Calculated properties

* gas-phase ligand-exchange reaction InCl₃ + SiH(CH₃)₃ → InHCl₂ + SiCl(CH₃)₃: PW6B95-D3(BJ)//ωB97X-D3(BJ) (remark: not checked against measurements) enthalpy of the singlet transition state relative to the separated reactants at 298 K 45.1 kJ/mol
* gas-phase reaction of CuCl with GeH₃ to give atomic copper and GeH₃Cl: CCSD(T)//ωB97X-D3(BJ) (remark: the same calculation in ωB97M-V missed its lab check on activation energies; its basis overbinds saddles with such heavy atoms, so the barrier is probably too low) H(TS) − H(separated reactants) at 298 K on the doublet (S = 1/2) surface -33.9 kJ/mol
* gas-phase CpH-elimination reaction Ir(cod)Cp + N₂H₄ → Ir(NH₂NH)(cod) + CpH, cod: 1,5-cyclooctadiene: r²SCAN-D4//ωB97X-D3(BJ) (remark: the same calculation in ωB97M-V missed its lab check on activation energies; the saddle lies below the separated products) enthalpy of the singlet transition state relative to the separated reactants at 298 K 86.0 kJ/mol
* the gas-phase protolysis Ru(C2H5)Cp(CO)2 + PH3 → Ru(PH2)Cp(CO)2 + C2H6: PW6B95-D3(BJ)//ωB97X-D3(BJ) (remark: the same calculation in ωB97M-V missed its lab check on activation energies; part of the path wasn't followed, so the barrier may be higher) enthalpy of the singlet transition state relative to the separated reactants at 298 K 187.8 kJ/mol
* reaction of WO₂Cl₂ with PH₃ to form WO₂(PH₂)Cl and HCl in the gas phase: CCSD(T)//ωB97X-D3(BJ) (remark: the same calculation in ωB97M-V missed its lab check on activation energies; its basis overbinds saddles with such heavy atoms, so the barrier is probably too low) enthalpy of the singlet transition state relative to the separated reactants at 298 K 117.4 kJ/mol
* the gas-phase abstraction SnCl2 + SiCl3 → SnCl + SiCl4: CCSD(T)//ωB97X-D3(BJ) (remark: the same calculation in ωB97M-V missed its lab check on activation energies; its basis overbinds saddles with such heavy atoms, so the barrier is probably too low) H(TS) − H(separated reactants) at 298 K on the doublet (S = 1/2) surface -26.5 kJ/mol
* vapor-phase conversion of B(CH₃)₃ and OH into B(CH₂)(CH₃)₂ and H₂O by an abstraction mechanism: ωB97M-V//ωB97X-D3(BJ) (remark: this method missed its lab check on activation energies) H(TS) − H(separated reactants) at 298 K on the doublet (S = 1/2) surface 0.1 kJ/mol
* the gas-phase addition MoOCl4 + SiH3N(CH3)2 → Mo(N(CH3)2)(SiH3O)Cl4: PBE0-D3(BJ)//ωB97X-D3(BJ) (remark: not checked against measurements) enthalpy of the singlet transition state relative to the separated reactants at 298 K 65.4 kJ/mol
* gas-phase oxidative addition of CH₃CH₂I to IrCl₃ to form Ir(C₂H₅)Cl₃I: ωB97M-V//ωB97X-D3(BJ) (remark: this method missed its lab check on activation energies; strong spin-orbit coupling is left out; backside and radical paths weren't searched) ΔH‡ (298 K, triplet path, vs. separated reactants) 18.1 kJ/mol
* reaction of IrF₆ with CH₃CH₂OH to form Ir(CH₃CH₂O)F₅ and HF in the gas phase: PW6B95-D3(BJ)//ωB97X-D3(BJ) (remark: the same calculation in ωB97M-V missed its lab check on activation energies; strong spin-orbit coupling is left out) ΔH‡(298 K) from separated reactants on the quartet surface 78.7 kJ/mol
* reaction of Ta(OH)I₄ with H₂O to form Ta(OH)₂I₃ and HI in the gas phase: CCSD(T)//ωB97X-D3(BJ) (remark: the same calculation in ωB97M-V missed its lab check on activation energies; its basis overbinds saddles with such heavy atoms, so the barrier is probably too low) enthalpy of the singlet transition state relative to the separated reactants at 298 K 5.3 kJ/mol
* gas-phase protolysis MgCp2 + CH3OH → Mg(CH3O)Cp + CpH: ωB97M-V//ωB97X-D3(BJ) (remark: this method missed its lab check on activation energies; the saddle lies below the separated products) enthalpy of the singlet transition state relative to the separated reactants at 298 K 18.1 kJ/mol